Computed values

Ti2PtPdSi2 in Pmn21, (100) facet, 5.7 Å thick by optB86b-vdW -> work function 4.67 eV
CaMgF4 in P4/mmm by PBE -> density 3.190 g/cm³, mean distance to the nearest neighbour 2.247 Å, mean distance from Ca to its 8 nearest neighbours 2.334 Å, mean distance from Mg to its 8 nearest neighbours 2.230 Å
FeTaO4 in Cmcm by PET-OMat-S (machine-learned potential) -> shear modulus (Hill average) 44.02 GPa, Young's modulus (Hill average) 112.2 GPa, highest zone-centre vibration of the computed cell 895.1 cm⁻¹, Poisson's ratio (Hill average) 0.274, longitudinal speed of sound in a polycrystal 4.784 km/s, transverse speed of sound in a polycrystal 2.669 km/s
ordered Mg0.25Cd0.25Zn0.5O in P3m1 by PBEsol -> mean electron mass 0.15 electron masses
diamond cubic Si in Fd-3m, (111) surface, 12.6 Å film, hydrogen-capped by PBEsol -> electron affinity 3.88 eV
Ni in Fm-3m, (111) surface, 4.0 Å film by revPBE -> net moment 0.71 μB per atom
ordered Sn0.25Si0.25Ge0.5 in P3m1 by PET-OMAD-S (machine-learned potential) -> energy of formation 0.09 eV per atom
Sr2CdSi2O7 in P-421m by PBEsol -> hole mass (harmonic mean over directions) 2.583 m_e
TaWSe2Te2 in P3m1 by r2SCAN+D3(BJ) -> lattice constant a 3.491 Å, lattice constant c 13.55 Å
cubic Ag2O in Pn-3m, (111) facet, 8.3 Å thick by LAK -> electron affinity 4.55 eV
Ga2AlP3 in Cc by MS2 (remark: doubtful: it includes the strain energy of another functional's geometry) -> energy of formation -0.52 eV per atom
TiSi3O8 in C2/m by PBE -> lattice constant a 8.632 Å, lattice constant b 5.560 Å, lattice constant c 4.341 Å
Ba2Sr2IrRhO8 in Amm2 by MACE-MPA-0 (machine-learned potential) -> highest zone-centre vibration of the computed cell 596.9 cm⁻¹
Sc4Al3N7 in Immm by PBEsol -> lattice constant a 3.022 Å, lattice constant b 4.367 Å, lattice constant c 21.23 Å
ZnInGaTe4 in C2 by PET-MAD-S 1.6 (machine-learned potential) -> energy of mixing from ZnIn2Te4 and ZnGa2Te4 in the I-4 structure 1.210 meV/atom
GeSiO4 in Cmmm, (010) surface, 6.1 Å film by PBEsol+D3(BJ) -> electron affinity 5.53 eV
HfZr2N3 in I4/mmm, (110) facet, 4.6 Å thick by PET-OMAD-S (machine-learned potential) -> surface energy 1.46 J/m²
Rb in Im-3m, neutral O interstitial, 32-atom cell by PBEsol -> largest shift of a host atom 1.154 Å
cristobalite-type BPO4 in I-4, neutral B vacancy, 48-atom cell by PBE+D3 -> net spin moment of the cell 3 μB, largest spin moment on one atom 0.621 μB
InSbSe3 in R3m, sheet, 1 layer by r2SCAN+D3(BJ) (remark: doubtful) -> ionization potential 6.05 eV
MoSSe in P3m1, Se-site Bi (Bi_Se) (site 2 of 4), 1 out of 12 by PBE+D3(BJ) -> lattice constant a 3.205 Å, lattice constant c 25.11 Å, mean distance from the doped site to its 3 nearest neighbours 2.893 Å, change in volume per atom 1.115 %
ordered Ga0.6Al0.4P0.8As0.2 in Imm2 by PBE -> volume 21.4 Å³ per atom
ScInGa2O6 in R3 by PBEsol -> density 6.050 g/cm³, mean distance to the nearest neighbour 1.970 Å, lattice constant a 5.221 Å, lattice constant c 13.79 Å, mean distance from Ga to its 6 nearest neighbours 2.024 Å
Sn3CGe2 in F222 by PBEsol -> calculated band gap 0.00 eV